{"formula": "α-cristobalite SiO2(101) with 4.9 Cl per nm²", "case": "etch step (*O)2SiCl2 + Cl2(g) → (*O)SiCl3 + *OCl (Cl2 breaking the Si-O back bond; once the site has reacted with 1 HCl), 1.63 nm² cell", "xc": "r2SCAN+rVV10", "remark": "this method missed its lab check on barriers; a lower path may exist", "activation barrier (from the adsorbed state) [eV]": 2.65, "transition-state energy (relative to the separated reactants) [eV]": 2.37, "reverse barrier [eV]": 1.15, "overall barrier (largest rise from any state to a later one) [eV]": 2.65}
{"formula": "(001)-oriented monoclinic HfO2 after surface hydroxylation (7.6 × 10¹⁴ OH/cm² in bridging sites)", "case": "surface Hf atom (bonded to 6 O, and to O of the adsorbate; 1.1 Å below the adsorbate-free surface's top heavy atom) beside intact adsorbed acetylacetone (enol), coverage 0.95 per nm²", "xc": "r2SCAN+rVV10", "remark": "at best metastable, as a reacted form is lower", "shortest bond length Hf-O [Å]": 1.98, "longest bond length Hf-O [Å]": 2.28, "bond length Hf-O (to the adsorbate) [Å]": 2.29}